Calculated properties

[r²SCAN on r²SCAN+rVV10 geometries] monoclinic HfO2(001) after amination, with bridge-bonded NH2 at 3.8 nm⁻² and bridge-bonded OH at 3.8 nm⁻², surface O atom (bonded to 2 Hf, and to W of the adsorbate; 0.2 Å below the adsorbate-free surface's top heavy atom) beside reacted WF6 (split into F5H2NW (with NH2 from the slab, on Hf and O) and F (on Hf)), coverage 0.95 per nm² (remark: the surface is metastable, as it has a lower form; other products may be lower): Bader charge of O (ground state) = -1.20 e, Bader charge of O (with the core hole, counting its charge) = -0.76 e